crystal	symmetry	functional	theoretical E_g^dir [eV]
ordered Zn0.75Hg0.25S	No. 25	LDA	0.928